First-principles data

Within r2SCAN with HSE06 band edges, Vac_Mg in tetragonal Ga2MgGeN4 (space group No. 121) is found to have a unpaired electrons (charge -1) of 1 and a unpaired electrons (charge -2) of 0.00. Within r2SCAN with HSE06 band edges, Si_B in triclinic Pb6B10O21 (space group No. 2) (2i Wyckoff site with reduced coordinates (0.44, 0.57, 0.8)) is found to have a unpaired electrons (charge +1) of 0.00, a unpaired electrons (charge 0) of 1 and a unpaired electrons (charge -1) of 0.00. Sn on In's site in In2Te2Se (space group Cc) (site 4a at 0.05 0.26 0.51) was studied in r2SCAN+rVV10 with HSE06 band edges, where its unpaired electrons (charge +1) equals 0.00, its unpaired electrons (charge 0) equals 1 and its unpaired electrons (charge -1) equals 0.00. Within r2SCAN with HSE06 band edges, H_i in orthorhombic Cs2UO9P2 (space group No. 59) is found to have a unpaired electrons (charge +1) of 0.00 and a unpaired electrons (charge 0) of 1.